First-principles data

Crystal	Case	Method	Remark	Kinetic energy left in the outward centre-of-mass motion of SiH once free of the surface, estimated for a recoil of 14.91 eV [eV]	Kinetic energy left in the outward centre-of-mass motion of SiH once free of the surface, estimated for a recoil of 16.19 eV [eV]
4H-SiC(0001), with one H on each top Si atom	recoil ejection of SiH from the surface, kick 25° from the outward normal at a random open azimuth to the group SiH as a whole, which has 3 Si-C bonds to the surface and whose Si lies 1.49 Å below the highest atom, 0.98 nm² cell at 0 K	r²SCAN molecular dynamics	not checked against measurements	0.75	1.91